DFT results

BeBrCl in Pbam, [001] axis strained uniaxially by -2%
functional: r²SCAN+rVV10
hole conductivity effective mass (directional harmonic mean): 2.052 m_e
strain-induced change in total energy: 1.993 meV/atom
uniaxial stress (tension positive): -1.198 GPa

ScIn3O6 in R3
functional: LDA
remark: doubtful
hole conductivity effective mass (directional harmonic mean): 1.950 m_e

InGa3Al2P6 in P-4m2
functional: PBE+D3(BJ)
hole conductivity effective mass (directional harmonic mean): 0.265 m_e

YAlSi2O7 in C2
functional: PBE
remark: doubtful
hole conductivity effective mass (directional harmonic mean): 2.574 m_e

GeHf2N4 in Pm
functional: PBEsol
remark: doubtful
hole conductivity effective mass (directional harmonic mean): 2.047 m_e

Cd3S2Se in Cm, -2.25% biaxial strain in the (100) plane
functional: PW91
hole conductivity effective mass (directional harmonic mean): 0.280 m_e

HfSnSi2O8 in I-4m2
functional: PBEsol
hole conductivity effective mass (directional harmonic mean): 2.233 m_e

CsKNiF6 in F-43m
functional: PBE
remark: doubtful
hole conductivity effective mass (directional harmonic mean): 7.281 m_e